Simulation summary

Q: What does r2SCAN meta-GGA give for Ag3Cd2BiO6 (space group C2/m, no. 12) (-1% (010) biaxial strain)?
A: The mean atomic volume is 15.6 Å³ per atom.

Q: What does HSE06 hybrid DFT give for HfZrZnIn (space group I4/mmm, no. 139) (under 10 GPa)?
A: The mean atomic volume is 18.4 Å³ per atom.

Q: What does DFT (PBEsol) give for La3YS6 (space group P3m1, no. 156) (-1% (11-20) biaxial strain)?
A: The mean atomic volume is 24.6 Å³ per atom.

Task: estimate the r²SCAN+rVV10 result for WPtNi2 (space group I-4m2, no. 119).
Answer: mean atomic volume 12.7 Å³ per atom

Task: estimate the DFT-LDA result for HgPbSSe (space group P63mc, no. 186).
Answer: mean atomic volume 30.3 Å³ per atom

Task: estimate the DFT-LDA result for GaAl6As7 (space group I-4m2, no. 119).
Answer: mean atomic volume 22.4 Å³ per atom

Q: What does DFT (PBEsol) give for double perovskite LiBa2ReO6?
A: The mean atomic volume is 13.1 Å³ per atom.

Q: What does r2SCAN meta-GGA give for VZrCN (space group R-3m, no. 166)?
A: The mean atomic volume is 10.6 Å³ per atom.

Task: estimate the DFT (PBEsol) result for BaSrFe2C6 (space group Fm-3m, no. 225).
Answer: mean atomic volume 11.8 Å³ per atom

Task: estimate the MACE-MPA-0+D3(BJ) (machine-learned potential) result for TiSi2C3 (space group I-4m2, no. 119) (-0.75% axial strain in the [001] direction).
Answer: mean atomic volume 11.1 Å³ per atom

Q: What does HSE06 hybrid DFT give for K2ThCu2S4 (space group C2/m, no. 12) (under 1.5 GPa)?
A: The mean atomic volume is 22.6 Å³ per atom.

Q: What does DFT (PBEsol) give for Ba2N2F (space group C2/c, no. 15) (-1% (001) biaxial strain)?
A: The mean atomic volume is 18.9 Å³ per atom.